Hf_Ga point defect close to the interface of amorphous HfO2 on amorphous InGaZnO4, at a depth of 3.3 Å in amorphous InGaZnO4 from interface 1, 4-fold coordinated by O / r²SCAN (remark: one site in one model; shallow levels aren't counted) / stable charge across the gap of amorphous InGaZnO4 1 e
Si (Fd-3m, no. 227), (111) cleavage through a layer of interstitial Ni, 1.95 Ni atoms/nm² (1 per 4 primitive surface cells), charge-neutral supercell, cleaved between atomic layers 2.36 Å apart / r²SCAN / rigid separation energy (rigidly separated, far apart) 3.327 J/m²
zero-bias junction of FE Hf0.5Zr0.5O2(001) (Pca2_1) with Ti-terminated TiN(111) on both sides, 8 cation planes thick, ordered alloy, rock-salt TiN strained to fit the film, abrupt single-domain model, polarization counted from cubic fluorite, with La in place of all the outermost cations and 1/2 O removed for each outermost cation at its top interface, polarized away from the top interface, at the interface that the polarization points toward / r2SCAN+rVV10 (remark: not checked against measurements; the film became distorted at an interface; the film reconstructed here) / distance from the film's outermost cations to the electrode's first plane 2.65 Å / buckling of the electrode's first plane 0.17 Å / Bader charge of the nearer half of the electrode 5.89 e/nm² / mean Bader charge of the film's outermost O -1.41 e / greatest height of the film's O beyond its outermost cations 1.55 Å
Co single adatom on one-layer WSe2, 3% biaxial stretch / r2SCAN+rVV10 / distance to the nearest Se atom (at the easiest hop's saddle) 2.38 Å / height above the clean surface's outermost atom (at the easiest hop's saddle) 1.59 Å / Bader charge (at the easiest hop's saddle) 0.34 e / magnitude of its Hirshfeld spin moment (at the easiest hop's saddle) 2.45 μB
C_O with added H near the a-Al2O3/a-InGaZnO4 interface, 3.5 Å into the a-InGaZnO4 from interface 2 / r²SCAN (remark: one site in one model; one charge is only metastable; the glass itself may hold the carrier; the passivant doesn't stay bonded at the defect; includes a wider rearrangement of the stack; an unsure charge correction; the same calculation in HSE06 missed its lab check) / transition level above valence band of amorphous InGaZnO4 (+5/+1) 1.77 eV
amorphous In-Zn oxide (In:Zn = 2:1), In atom (neighbours O at 2.06, 2.07, 2.13, 2.17 and 2.30 Å; nearest metal In at 3.19 Å; 2.55 Å from the defect) at interstitial H (charge +1; as a hydroxyl; nearest metals In at 2.6 Å, In at 2.6 Å, In at 2.9 Å, In at 3.4 Å and In at 3.5 Å) / HSE06 on r2SCAN geometries (remark: such values missed their lab check, which had only other elements; a learned potential made the glass) / quadrupole coupling C_Q of ¹¹⁵In 299 MHz / field-gradient asymmetry η 0.68
β-Ga2O3 (C2/m, no. 12), beryllium–magnesium complex (Be_Ga–Mg_Ga), charge -1, spin 1/2, on the Ga site with 4 O at a mean 1.84 Å and the Ga site with 6 O at a mean 2.00 Å, about C1 symmetry, nucleus: O with 3 Ga at 1.86 to 1.96 Å, 2.61 Å from the atom with the most spin / HSE06 / isotropic ¹⁷O hyperfine coupling a -19.7 MHz / axial ¹⁷O hyperfine coupling b (A∥ = a + 2b) -15.2 MHz / quadrupole coupling eQVzz/h of ¹⁷O 4.36 MHz / field-gradient asymmetry η 0.05 / net spin on the atom (in its Voronoi cell) 0.085 electrons / net s spin on the atom (in its PAW sphere) 0.003 electrons
atomic H adsorbed on Al-terminated θ-CuAl2(001) precovered with 2.2 hfac per nm², 1.83 nm² cell, hfac: hexafluoroacetylacetonate / RPBE//rev-vdW-DF2 (remark: the same calculation in rev-vdW-DF2 missed its lab check on clean surfaces; the layer rearranges into a lower form than its reference; the search may have missed a lower arrangement of the layer; the clean surface's cell may differ in width) / change in adsorption energy from the clean surface (positive if weaker) 0.01 eV
metal-insulator-metal stack of monoclinic (010) ZrO2 with (001) TiN electrodes and an additional oxygen dose of 5.5 × 10¹⁴ atoms/cm², Ti atom (bonded to 1 O at 2.05 Å and 5 N at 2.08 to 2.15 Å; bonded to the added O; 4.2 Å into the electrode from the electrode's other outer plane) at interstitial O (2.4 Å into the electrode from the electrode's outer plane) in a stack / r2SCAN ΔSCF (remark: atoms' shifts narrowly missed their lab check; one small model of the interface; includes a wider rearrangement of the stack; atoms move off their sites) / core-level Ti 2p binding-energy shift (relative to the same atom without the defect) 0.11 eV
hydroxylated m-HfO2(-111) surface (OH coverage: 2.3 nm⁻² terminal, 2.3 nm⁻² bridging), band of the Hf-O stretch of O bonded to Hf and Si (mixed with the antisymmetric Hf-O stretch of O bonded to three Hf and Si; Si-O stretch of O bonded to three Hf and Si; one mode per cell) at the reacting site after the step O-H* + Si(nPr)Cl3 → O-Si(nPr)Cl2* + HCl, 1.3 nm² supercell / r2SCAN+rVV10 (remark: not checked against measurements; the product may have lower forms) / infrared intensity (per cell, field normal to the surface) 11 km/mol
wurtzite AlN, calcium–zinc complex (Ca_Al–Zn_Al), spin-1/2 center with charge -1, near-Cs symmetry / PBEsol on HSE06 geometries / net spin on all the Al atoms 0.02 electrons / net spin on all the Ca atoms 0.04 electrons / net spin on all the N atoms 0.91 electrons / net spin on all the Zn atoms 0.03 electrons
Si2Zr (Cmcm, no. 63), unsupported Ø 0.42 nm nanowire with [001] axial orientation, made, 3 atoms/cell, cell formula ZrSi2 / r²SCAN (remark: magnetic here, unlike the bulk, perhaps spuriously) / mean change in bond length on relaxing from the ideal cut -8.9 % / largest distance between nuclei across the wire 2.7 Å
reaction Ru(cymene)(chd)* + O* → Ru(cyclo[CH2CHCHCHCHCH])(cymene)* + OH* on Ru(0001) precovered with 5.0 O per nm², 1.59 nm² cell, chd: 1,3-cyclohexadiene, cymene: p-cymene / optB88-vdW//rev-vdW-DF2 (remark: the same calculation in rev-vdW-DF2 missed its lab check on clean surfaces' barriers; the clean surface's cell may differ in width) / energy of the transition state less that on the clean surface, both relative to the gas 0.14 eV
pristine tungsten (110) substrate, I atom (bonded to Si, and to W of the surface; one of 2 alike) of intact adsorbed SiH2I2, θ = 0.88 nm⁻² / r2SCAN ΔSCF on r2SCAN+rVV10 geometries (remark: its lab check passed, but had no case like this; at best metastable, as a reacted form is lower) / core-level I 3d5/2 binding energy (from the Fermi level, calibrated to one measured line) 619.62 eV
θ-Al2O3, aluminum vacancy (V_Al), Al site, CN = 4 (O), d_avg = 1.77 Å, M = 2 μB (q = +1), 3 μB (q = 0) / HSE06 (remark: the spin is unsure; from an extrapolated curve; such values missed their lab check) / relaxation energy (charge 0, from the geometry of charge +1) 6.47 eV
bare Ge(100), with buckled dimers (p(2×2)), O atom (bonded to C; O-C 1.16 Å) of intact adsorbed dicobalt hexacarbonyl tert-butylacetylene, coverage 0.78 per nm² / HSE06 ΔSCF on r2SCAN+rVV10 geometries (remark: not checked against measurements; partly dissociated, with a bond stretched by over 18%) / core-level O 1s binding-energy shift (relative to O bonded to C in gaseous CCTBA) -2.43 eV
six-coordinate site of α-AlF3(01-12), ligand transfer F* + SiBr4 → Br* + SiFBr3, which hands Br to a top Al atom (originally bonded to 6 F), surface unit cell of 1.92 nm² / rev-vdW-DF2//r2SCAN+rVV10 (remark: r2SCAN+rVV10 missed its lab check on barriers; the saddle may be that of another motion) / activation barrier (from the start of the path) 0.33 eV / transition-state energy (relative to the separated reactants) -0.16 eV / reverse barrier (from the adsorbed products) 0.39 eV
Sb4/Co(0001), lowest-energy non-flat-lying structure / RPBE / shortest Sb-Sb distance within the cluster 2.94 Å / shortest distance to a surface Co atom 2.51 Å / net Bader charge on the cluster 0.23 e / net Hirshfeld spin moment on the cluster 0.1 μB / adhesion energy against the free cluster frozen in this shape (positive if bound) 3.83 eV
bare Mo(110), band of the C-C stretch of CH3 bonded to C (mixed with the bend of CH bonded to two C and O; rock of CH3 bonded to C; the higher in wavenumber of 2 such; one mode per cell) at the reacting site after the step AlMe2(OiPr) → AlMe(OiPr)* + Me*, 1.1 nm² cell / PBEsol (remark: the product may have lower forms) / mean length of the stretching bonds 1.508 Å
Ru2Si (Pnma, no. 62), unsupported Ø 0.87 nm nanowire with [100] axial orientation, made, longitudinal transport at 300 K, one 24-atom Ru16Si8 unit per period / PBEsol on rescaled r2SCAN geometries (remark: not checked against measurements; partly reconstructed from the ideal cut) / ballistic conductance (Fermi level shifted by -0.2 eV) 3.59 G₀ / ballistic conductance (Fermi level shifted by -0.1 eV) 3.03 G₀ / ballistic conductance (Fermi level shifted by +0.1 eV) 3.22 G₀ / ballistic conductance (Fermi level shifted by +0.2 eV) 4.19 G₀
initially bare ZrN(100), after adsorbing 14.3 H per nm², reaction 1/2 H2(g) → H(surface), 0.84 nm² cell / RPBE//r2SCAN+rVV10 (remark: not checked against measurements; a rebuilt layer, which a real surface needn't reach) / mean reaction energy (from zero up to this coverage) 0.06 eV / mean reaction energy (from 9.5 per nm² up to this coverage) -0.05 eV
gaseous Zr(NCO)(OMe)3, name: (isocyanato)trimethoxozirconium / G0W0@ωB97X-D3(BJ)//ωB97X-D3(BJ) (remark: not checked against measurements) / binding energy of occupied level 7 (counted from the highest, with levels of like energy grouped) 15.5 eV / binding energy of occupied level 8 (counted from the highest, with levels of like energy grouped) 15.6 eV / binding energy of occupied level 9 (counted from the highest, with levels of like energy grouped) 15.7 eV / binding energy of occupied level 10 (counted from the highest, with levels of like energy grouped) 16.8 eV / binding energy of occupied level 11 (counted from the highest, with levels of like energy grouped) 22.1 eV / binding energy of occupied level 12 (counted from the highest, with levels of like energy grouped) 27.6 eV
monoclinic O2Zr, carbon–germanium complex (C_O–Ge_Zr), net charge +2, oxygen site of coordination number 3, defect symmetry C1 / PBEsol at r2SCAN's lattice / mean distance from C to 2 O neighbours (for the defect's C) 1.286 Å
cleavage of Si-O in Si(CF3)(OH)2-OSiH3 by H3PO4 in water, Si(CF3)(OH)2-OSiH3 being a cluster model of either a low-k film or a silane monolayer, 1 M etchant, 3 more waters treated explicitly, associative channel / ωB97M-V/C-PCM//B3LYP-D4 (remark: this method missed its lab check) / Gibbs energy of the reactant complex relative to the separated reactants (25 °C) 20.8 kJ/mol / Gibbs energy of the first transition state relative to the separated reactants (Si-O forms, 25 °C) 41.0 kJ/mol / Gibbs energy of the first intermediate relative to the separated reactants (adduct, 25 °C) 32.4 kJ/mol / Gibbs energy of the second intermediate relative to the separated reactants (adduct, 25 °C) 42.7 kJ/mol / Gibbs energy of the third transition state relative to the separated reactants (Si-O breaks, 25 °C) 48.9 kJ/mol / Gibbs energy of the product complex relative to the separated reactants (25 °C) 26.0 kJ/mol